Simulation summary

PbHF$_{3}$ (P2$_{1}$/m) by r2SCAN => mean Bader basin volume (Pb) 19.9 Å³, mean Bader basin volume (H) 0.8 Å³, mean Bader basin volume (F) 13.9 Å³
V$_{3}$OF$_{7}$ (C222$_{1}$) by r2SCAN+U => mean Bader basin volume (V) 8.3 Å³, mean Bader basin volume (O) 17.2 Å³, mean Bader basin volume (F) 14.2 Å³
RbPbO$_{2}$ (P-1) by r2SCAN => mean Bader basin volume (Rb) 24.9 Å³, mean Bader basin volume (Pb) 21.8 Å³, mean Bader basin volume (O) 16.0 Å³
Ba2HfS6Ta (R-3m, rhombohedral) by r2SCAN => mean Bader basin volume (Ba) 27.2 Å³, mean Bader basin volume (Hf) 12.0 Å³, mean Bader basin volume (Ta) 12.0 Å³, mean Bader basin volume (S) 27.4 Å³
Zr6Co5Cu (Immm) by r2SCAN => mean Bader basin volume (Zr) 14.6 Å³, mean Bader basin volume (Co) 18.9 Å³, mean Bader basin volume (Cu) 18.1 Å³
MgAuSb (F-43m) by r2SCAN => mean Bader basin volume (Mg) 6.6 Å³, mean Bader basin volume (Au) 30.5 Å³, mean Bader basin volume (Sb) 30.9 Å³
InSn(BF$_{4}$)F$_{2}$ (C2) by r2SCAN+rVV10 => mean Bader basin volume (In) 36.6 Å³, mean Bader basin volume (Sn) 25.4 Å³, mean Bader basin volume (B) 1.0 Å³, mean Bader basin volume (F) 15.6 Å³
Ti$_{2}$S$_{3}$ (R-3) by r2SCAN => mean Bader basin volume (Ti) 9.3 Å³, mean Bader basin volume (S) 23.3 Å³
TiCr2P3 (Pm) by r2SCAN => mean Bader basin volume (Ti) 9.5 Å³, mean Bader basin volume (Cr) 10.1 Å³, mean Bader basin volume (P) 20.0 Å³
Gd$_{4}$Al$_{4}$O$_{11}$ (P1) by r2SCAN => mean Bader basin volume (Gd) 14.1 Å³, mean Bader basin volume (Al) 4.9 Å³, mean Bader basin volume (O) 11.8 Å³
NaMgSb (P4/nmm) by r2SCAN+rVV10 => mean Bader basin volume (Na) 11.2 Å³, mean Bader basin volume (Mg) 7.4 Å³, mean Bader basin volume (Sb) 62.7 Å³
La$_{2}$Au$_{3}$Al$_{4}$Ge (P-4m2) by r2SCAN => mean Bader basin volume (La) 22.4 Å³, mean Bader basin volume (Au) 33.2 Å³, mean Bader basin volume (Al) 9.2 Å³, mean Bader basin volume (Ge) 25.6 Å³
RuP$_{2}$O$_{7}$ (P-1) by r2SCAN => mean Bader basin volume (Ru) 10.5 Å³, mean Bader basin volume (P) 2.8 Å³, mean Bader basin volume (O) 14.9 Å³
Hf (Im-3m) by r2SCAN => mean Bader basin volume (Hf) 22.2 Å³
Tl$_{2}$InVBr$_{6}$ (P-1) by r2SCAN+U+rVV10 => mean Bader basin volume (Tl) 34.0 Å³, mean Bader basin volume (In) 28.9 Å³, mean Bader basin volume (V) 10.3 Å³, mean Bader basin volume (Br) 35.4 Å³
Sc$_{5}$Pd$_{2}$Au (I4/mcm) by r2SCAN => mean Bader basin volume (Sc) 12.9 Å³, mean Bader basin volume (Pd) 28.6 Å³, mean Bader basin volume (Au) 37.7 Å³
SrPd$_{2}$F$_{6}$ (C2/m) by r2SCAN+rVV10 => mean Bader basin volume (Sr) 16.7 Å³, mean Bader basin volume (Pd) 16.4 Å³, mean Bader basin volume (F) 15.0 Å³
DyPtBi (F-43m) by r2SCAN => mean Bader basin volume (Dy) 17.3 Å³, mean Bader basin volume (Pt) 27.3 Å³, mean Bader basin volume (Bi) 30.1 Å³
Li$_{4}$Ce$_{3}$YSe$_{8}$ (R-3m) by r2SCAN => mean Bader basin volume (Li) 4.3 Å³, mean Bader basin volume (Ce) 20.8 Å³, mean Bader basin volume (Y) 15.4 Å³, mean Bader basin volume (Se) 38.0 Å³
YbNi$_{2}$Ge (P6$_{3}$/mmc) by r2SCAN => mean Bader basin volume (Yb) 16.4 Å³, mean Bader basin volume (Ni) 15.3 Å³, mean Bader basin volume (Ge) 18.7 Å³
LaMgIn$_{2}$ (Fm-3m) by r2SCAN => mean Bader basin volume (La) 24.6 Å³, mean Bader basin volume (Mg) 9.2 Å³, mean Bader basin volume (In) 36.8 Å³
YAgSeS (R-3m) by r2SCAN => mean Bader basin volume (Ag) 21.0 Å³, mean Bader basin volume (Y) 15.1 Å³, mean Bader basin volume (Se) 29.3 Å³, mean Bader basin volume (S) 28.0 Å³
SrPd$_{2}$Al$_{2}$ (I4/mmm) by r2SCAN => mean Bader basin volume (Sr) 18.6 Å³, mean Bader basin volume (Pd) 31.4 Å³, mean Bader basin volume (Al) 9.7 Å³
Y$_{6}$RuIn$_{2}$ (Pmm2) by r2SCAN => mean Bader basin volume (Y) 20.5 Å³, mean Bader basin volume (Ru) 40.3 Å³, mean Bader basin volume (In) 43.8 Å³